Calculated properties

| Crystal | Space group | Case | Method | Remark | Result |
|---|---|---|---|---|---|
| damiaoite (PtIn2) | - | Ta_In, 1 of 16 replaced | r2SCAN | - | average DOS within approximately ±0.4 eV of the Fermi level 0.460 states/eV per atom |
| Ca5Ir3S12 | P-62m | - | optB88-vdW | doubtful: it includes the strain energy of another functional's geometry | formation enthalpy -1.30 eV per atom |
| Sr2AlO3H | I4mm | Ga_Al, 1 of 9 replaced | HSE06 | doubtful: it includes the strain energy of another functional's geometry | substitutional energy 2.93 eV |
| SnSiGe2 | P-4m2 | neutral V_Sn, 32-atom host supercell, chemical potentials taken from the elemental phases | rev-vdW-DF2 | doubtful: it includes the strain energy of another functional's geometry | formation energy E_f 1.37 eV |
| AgGa2AsSe2 | I-4m2 | Sn_Ga, 1 of 10 replaced | HSE06 | doubtful: a hybrid seldom loses a moment, so this one has probably kept a false state from its start | calculated widest gap in the density of states around EF 0.647 eV; calculated E_gap (HOMO-LUMO) 0.000 eV; net magnetic moment of the simulation cell (spin only) 0.000 μB; largest single-site spin moment (m_max) 0.000 μB |
| CdZnGeO4 | Imma | In_Zn, 1 of 4 replaced | r2SCAN+SOC | doubtful | substitutional energy 0.70 eV |
| MgCd3Zn2S6 (10-10) | P31m | 12.0 Å thin film | r2SCAN | - | surface formation energy 0.40 J/m² |
| Ni2AgSn4 | R-3m | - | r2SCAN+rVV10 | - | V/N 19.5 Å3/atom |
| Ti4Ni4GeSi3 | Pm | - | revTPSS | doubtful: the average over energy may be far from the value at the Fermi level itself, and can even change the other way | average DOS within approximately ±0.4 eV of the Fermi level 0.518 states/eV per atom |
| Ta2WMo3N4 (110) | P4mm | 4.2 Å thin film | HSE06 | - | calculated band-gap energy 0.00 eV |
| HfZrCN | P3m1 | W_Hf (next to 6 C), 1 of 8 replaced | r2SCAN | - | a 3.199 Å; unit cell dimension c 10.95 Å; mean dopant–neighbour distance over the 6 closest atoms 2.237 Å; change in average atomic volume -1.575 % |
| Ba2TaNbO6 | Fm-3m | - | HSE06 | - | average DOS within approximately ±0.4 eV of the Fermi level 0.231 states/eV per atom |